First-principles data

At the rev-vdW-DF2 level, the band of the Si-O stretch of OH bonded to Si (mixed with the bend of OH bonded to Si; motion of the slab's own bonds; the highest in wavenumber of 3 such; one mode per cell) at the reacting site before the step O-H* + O-SiMe2(NMe2)* → (O)2SiMe2* + HNMe2 (earlier: SiMe2(NMe2)2 binds at O-H and loses NMe2 as HNMe2) on amorphous SiO2 with 4.1 OH per nm² (1.5 nm² cell) (remark: such values missed their lab check in r2SCAN+rVV10; one small patch, and a learned potential made the glass) shows a band position (harmonic approximation) of 1036 cm⁻¹.
At the r²SCAN+rVV10 level, the band of the rock of CH3 bonded to Al (the lower in wavenumber of 2 such; one mode per cell) at the reacting site after the step AlMe2(OiPr) → AlMe(OiPr)* + Me* on bare (110)-oriented Mo (1.1 nm² per periodic cell) (remark: such values missed their lab check in r2SCAN+rVV10; the product may have lower forms) shows a band position (harmonic approximation) of 606 cm⁻¹ and a harmonic vibrational frequency upon H-to-D isotopic substitution of 467 cm⁻¹.
According to r2SCAN, the P_In–Mg_In pair in cubic InP (#216) (charge -1, C1 symmetry, local vibrational mode: the 2nd highest of 14 found about its light atoms) (remark: further local modes may be missing) has a harmonic wavenumber ν̃ of 392 cm⁻¹ and a harmonic wavenumber for a supercell of 64 lattice sites with single-k-point sampling of 392 cm⁻¹.
According to r2SCAN, Si on Ge's site next to Si on Ge's site in alpha-quartz GeO2 (P3121) (charge 0, C1 symmetry, local vibrational mode: the highest of 16) (remark: its lab check passed, but had no case like this) has a harmonic wavenumber ν̃ of 1090 cm⁻¹, an ω_harm (both defect Si atoms as ³⁰Si instead of ²⁸Si) of 1084 cm⁻¹ and a harmonic vibrational frequency with ¹⁸O substituted for ¹⁶O at an O site 1.62 Å from the defect Si atom of 1047 cm⁻¹.
At the r²SCAN+rVV10 level, the band of the bend of NH bonded to two Si (mixed with the antisymmetric Si-N stretch of NH bonded to two Si; the higher in wavenumber of 2 such; one mode per cell) at the reacting site before the step N-H* + N-HfCl3* → (N)2HfCl2* + HCl (earlier: HfCl4 binds at N-H and loses Cl as HCl) on (0001) face of beta-Si3N4 carrying 6.0 NH2 sites and 6.0 NH sites per nm² (1.5 nm² per periodic cell) (remark: such values missed their lab check in r2SCAN+rVV10) shows a band position (harmonic approximation) of 1171 cm⁻¹ and a harmonic vibrational frequency upon H-to-D isotopic substitution of 1011 cm⁻¹.
According to HSE06 at r²SCAN's lattice, C on O's site next to a vacancy of O in HfO2 (Pca21) (charge +2, at a 3-fold site of O, C1 symmetry, local vibrational mode: the only one, an asymmetric O-C-Hf stretch) (remark: its lab check passed, but had no case like this) has a harmonic wavenumber ν̃ of 941 cm⁻¹.
At the rev-vdW-DF2 level, the band of the Al-O stretch of OH bonded to Al and In (mixed with the Al-O stretch of OH bonded to Al and Zn; one mode per cell) at the reacting site after the step O-AlCl2* + H2O → O-AlCl(OH)* + HCl (earlier: AlCl3 monomer binds at O-H and loses Cl as HCl) on a-InGaZnO4 (6.9 OH/nm²) (1.2 nm² per periodic cell) (remark: such values missed their lab check in r2SCAN+rVV10; one small patch, and a learned potential made the glass; the product may have lower forms) shows a band position (harmonic approximation) of 644 cm⁻¹.
According to r²SCAN+rVV10, the band of the rock of CH3 bonded to Si (mixed with the antisymmetric Si-C stretch of CH3 bonded to Si; the 3rd highest in wavenumber of 3 such; 2 modes per cell) at the reacting site before the step O-SiMe3* + TiCl4 → O-TiCl3* + SiMe3Cl (earlier: SiMe3(NMe2) binds at O-H and loses NMe2 as HNMe2) on hydroxylated α-Al2O3(0001) (15.3 bridging OH/nm²) (1.4 nm² per periodic cell) (remark: such values missed their lab check in r2SCAN+rVV10) has an intensity-weighted band centre (harmonic) of 659 cm⁻¹.
At the PBEsol at r²SCAN's lattice level, the V_N–S_N pair in wurtzite GaN (charge +1, C1 symmetry, local vibrational mode: the 2nd highest of 3, in a phonon gap) (remark: its lab check passed, but had no case like this) shows a harmonic wavenumber ν̃ of 375 cm⁻¹.
According to r²SCAN+rVV10, the band of the C-C stretch of CH3 bonded to C (mixed with the rock of CH3 bonded to C; symmetric N-C stretch of CH bonded to two C and N; the 2nd highest in wavenumber of 4 such; one mode per cell) at the reacting site after the step SiH3(NiPr2) → SiH3* + NiPr2* on bare (0001)-oriented Ru (1.0 nm² per periodic cell) (remark: such values missed their lab check in r2SCAN+rVV10; the product may have lower forms) has a band position (harmonic approximation) of 925 cm⁻¹.
At the r2SCAN level, O on S's site next to interstitial H in 2H-MoS2 (P63/mmc) (2H polytype, at the measured lattice, charge 0, Cs symmetry, local vibrational mode: the 2nd highest of 4, a bend or wag of H across its bond to O) shows a harmonic wavenumber ν̃ of 802 cm⁻¹, a harmonic frequency with the defect's H replaced by D of 614 cm⁻¹ and a harmonic LVM frequency with the defect's ¹⁶O replaced by ¹⁸O of 796 cm⁻¹.
At the PBEsol level, the band of the rock of CH3 bonded to N (the 3rd highest in wavenumber of 3 such; one mode per cell) at the reacting site before the step SiMe3* → SiMe2* + Me* (earlier: SiMe3(NMe2) dissociates at its bond to NMe2) on bare (111)-oriented Ir (1.0 nm² per periodic cell) (remark: such values missed their lab check in r2SCAN+rVV10) shows a band position (harmonic approximation) of 1022 cm⁻¹.